Simulation summary

crystal, space group, system, functional, magnetic moment per atom [Bohr magnetons per atom]
VNbO4, Cmmm, (100) in-plane biaxial strain of -2%, DFT-PBE, 0.30
Ba2VNiO6, P4/mmm, -, DFT-PBEsol, 0.16
Hf2ZrVO8, Cmmm, -, DFT-HSE06, 0.08
MnFeNi6, P4/mmm, -, PW91, 1.23